Calculated properties

Crystal & Space group & measured & Method & Result \\
\hline
Ge$_3$N$_4$ (germanium nitride) & Cmmm, No. 65 & Ge3N4 (phase not stated): formation enthalpy = -15.7 kcal/mol (298 K) & r²SCAN & formation energy per atom 0.1 eV/atom \\
Ba$_2$NCl & R$\bar{3}$m, No. 166 & - & a fit to the RPA's screening (on r2SCAN's bands) & range-separation parameter 1.25 Å⁻¹ \\
Sc3Ni3GaSi2 & P-62m & - & r²SCAN & mass per unit volume 5.40 g cm⁻³; E$_{compound}$ − E$_{competing}$ phases 60 meV per atom; atomisation energy per atom 5.02 eV/atom; DOS(E$_F$) 0.55 per eV per atom \\
TiFeNi$_2$ & P4/mmm, No. 123 & - & r²SCAN & mass per unit volume 7.80 g cm⁻³; E$_{compound}$ − E$_{competing}$ phases 68 meV per atom; atomisation energy per atom 4.96 eV/atom; DOS(E$_F$) 0.38 per eV per atom \\
Ru$_2$OsRh$_2$Ir$_3$ & Cmmm, No. 65 & - & GGA-PBE & incompressibility 324 GPa \\
Cs$_2$KRhF$_6$ & Fm$\bar{3}$m, No. 225 & - & HSE & computed min. direct gap 4.64 eV \\
Fe3NiBeSi3 & R3 & - & r²SCAN & incompressibility 201 GPa \\
KAuO$_2$ (potassium aurate) & Pmmm, No. 47 & - & r2SCAN+rVV10 & formation energy per atom -0.9 eV/atom \\